Simulation summary

| Formula | Space group | System | Method | Remark | Result |
|---|---|---|---|---|---|
| ScAl5N6 | C2/m | +1% uniaxial strain along [010] | PBEsol | - | low-frequency dielectric constant 25 |
| Ta2WMo2 | Fmmm | - | PBE | - | DOS within ~0.2 eV of EF 0.553 states/eV per atom |
| Cd2SeTe | P-4m2 | - | PBEsol | - | mean atomic volume 31 Å3/atom |
| MgAg2 | Immm | -1.5% uniaxial strain along [001] | EAM (force field) | doubtful: it relaxed to a cell whose proportions differ from the given one's by over 8% | strain energy per atom 0.317 meV per atom; σ (uniaxial, tension positive) -0.379 GPa |